Simulation summary

Task: estimate the r2SCAN meta-GGA result for Cu2O in Pn-3m (+3% (111) biaxial strain).
Answer: unit-cell parameter a 4.271 Å, ρ 6.128 g/cc, mean nearest-neighbour distance 1.848 Å, shortest Cu–neighbor distance in the first coordination shell 1.841 Å, distance from copper to the furthest atom in its first coordination sphere 1.855 Å and (111) out-of-plane strain -5.260 %
As measured, unstrained Cu2O (Pn-3m) has a = 4.25 Å. As measured, unstrained Cu2O (cubic, Pn-3m) has a density of 6 g/cm³.

Q: What does HSE06 hybrid DFT give for ReRb2CsO4 in I-4 (remark: doubtful)?
A: The effective mass of electrons is 1.21 m_0.